{"formula": "monoclinic hafnium oxide", "sg": "P21/c", "case": "O-site vacancy (VO), ground-state configuration in each charge state", "xc": "DFT-HSE06", "remark": "its two charges lie on unlike sites or axes; not checked against measurements", "(+/0) level relative to the valence band maximum [eV]": 4.03, "∂(ε(+1/0) − E_VBM)/∂P [meV/GPa]": 2, "pressure dependence of the (+1/0) level depth below E_C, d(E_C − E_T)/dP [meV/GPa]": -1}
{"formula": "4H-SiC", "sg": "P63mc", "case": "interstitial Fe, net spin 1 μB at charge -1 and 0 μB at charge -2", "xc": "DFT-HSE06", "(−/2−) level relative to the valence band maximum [eV]": 2.94, "(−/2−) level's depth below the conduction band minimum [eV]": 0.20}